Simulation summary

formula	symmetry	system	method	remark	result
tetragonal CrGeSbO6	No. 102	-	r2SCAN+U	-	B0 233 GPa
pyrochlore Ho2Ti2O7	-	-	PBE0	4f levels left out	computed band gap Eg 5.29 eV
monoclinic Bi8RuSb3S16Br4	No. 12	-	r2SCAN+rVV10	-	maximum atomic magnetic moment μ_max 0.33 μB; net magnetization 0.00 T; lowest energy among non-FM spin configurations, referenced to FM -15 meV per magnetic atom
monoclinic In2SiTe6	No. 15	(10-1) surface plane, alternative slab cut	DFT (r2SCAN)	may be polar	specific surface energy 0.13 J m-2
α-Sr2VO4	I4/mmm	-	r2SCAN+U	-	maximum atomic magnetic moment μ_max 0.77 μB; net magnetization 0.00 T; lowest energy among non-FM spin configurations, referenced to FM -11 meV per magnetic atom
LaGeSe3	P21/c	-	r2SCAN+rVV10	-	computed band gap Eg 1.78 eV
ScCoC2	P4/nmm	-	DFT (r2SCAN)	-	shear modulus G 115 GPa; E-modulus 293 GPa
hexagonal ScPd6Si4	No. 187	elements: metals	DFT (LDA)	-	lowest E_f (antisite pair) 2.38 eV
tetragonal MgHg2Cd2Te5	No. 119	bromine interstitial	r2SCAN+rVV10, against HSE06's band edges	-	defect donor level below the conduction band edge 0.41 eV; acceptor CTL w.r.t. VBM 0.64 eV; depth ΔE of the deepest defect level from the closer of Ec and Ev 0.41 eV
orthorhombic Nb5Ge	No. 65	species: Se	DFT (r2SCAN)	-	energy given off on taking up solid Se 1.86 eV per Se atom; first-step mass gain due to Se uptake 22.1 %
cubic Sc2Ti2O7	No. 227	(110) surface plane, against: CdTe	r2SCAN+rVV10	a learned potential puts a cut that couldn't be used 0.70 J/m² lower; the crystal distorts in a learned potential	E_vac − E_VBM (semilocal DFT) 5.34 eV; electron affinity (semilocal DFT) 2.56 eV
hexagonal Pt2GaSb	No. 187	-	DFT (r2SCAN)	-	mass per unit volume 12.80 g cm⁻³; decomposition energy (negative if stable) 42 meV/atom; E_coh per atom 4.74 eV per atom; DOS at the Fermi level 0.36 per eV per atom